Calculated properties

- Gd2Zn2O5 in P2/m, no. 10: DFT-r2SCAN volume per atom 13.6 Å³ per atom
- TbIrH3 in Cmcm, no. 63: DFT-r2SCAN volume per atom 10.2 Å³ per atom
- Fe3AsO6 in R-3, no. 148: r2SCAN+U volume per atom 14.3 Å³ per atom
- ordered Mg0.4Cd0.6S in C2, no. 5: r2SCAN+rVV10 volume per atom 23.9 Å³ per atom
- CuC in P-3m1, no. 164: r2SCAN+rVV10 volume per atom 8.5 Å³ per atom
- HfSi2N4 in P21, no. 4: DFT-r2SCAN volume per atom 12.4 Å³ per atom
- Sn2GeAs4 in P-421m, no spin: r2SCAN+rVV10 volume per atom 23.8 Å³ per atom
- MgW9O24 in R3: r2SCAN+U volume per atom 18.8 Å³ per atom